At the r²SCANh level, CBrAs in R3m, rhombohedral (-0.5% biaxial strain in the (0001) plane) shows a calculated E<sub>gap</sub> of 3.9 eV.

According to hybrid DFT (HSE06), TaSnS<sub>2</sub>Se<sub>2</sub> in P-3m1, trigonal has a calculated E<sub>gap</sub> of 0.0 eV.

According to GW (G0W0@PBE), CaPb<sub>3</sub> in Pm-3m, cubic has a calculated E<sub>gap</sub> of 0.0 eV. Experimentally, it has a band gap of 0 eV (L1_2, a metal, no gap).

At the GW (G0W0@HSE06) level, Cs2KYBr6 in Fm-3m (+1.2% biaxial strain in the (001) plane) shows a calculated E<sub>gap</sub> of 6.9 eV.

According to GW (G0W0@HSE06), KMg<sub>4</sub>As<sub>3</sub> in P4/mmm, tetragonal has a calculated E<sub>gap</sub> of 2.1 eV.

According to HSE06+D3(BJ), Sn3Se3S2Te in Cm (on the lattice of W3Se3S2Te) has a calculated E<sub>gap</sub> of 0.0 eV.

At the GW (G0W0@r²SCAN) level, Nb<sub>2</sub>MoO<sub>8</sub> in Cmm2, orthorhombic shows a calculated E<sub>gap</sub> of 2.7 eV.

At the hybrid DFT (HSE06) level, MnAl<sub>12</sub> in Im-3, cubic (+0.75% biaxial strain in the (001) plane) shows a calculated E<sub>gap</sub> of 0.0 eV.

According to hybrid DFT (HSE06), SnPbMg2Se2Te2 in P3m1 (-1% biaxial strain in the (0001) plane) has a calculated E<sub>gap</sub> of 1.4 eV.

At the vdW-DF-C09 level, S in Pnnm, orthorhombic (+1.6% biaxial strain in the (010) plane) shows a calculated E<sub>gap</sub> of 2.1 eV. When unstrained S (Fddd) is measured, the band gap is 2.5 eV.

At the r²SCAN+D3(BJ) level, ScO2 in C2/m (+2.4% biaxial strain in the (001) plane, other dimensions held) shows a calculated E<sub>gap</sub> of 3.9 eV.

According to DFT-PBEsol, Ta2SnO6 in C2/c (-2% uniaxial strain along [010]) has a calculated E<sub>gap</sub> of 2.1 eV.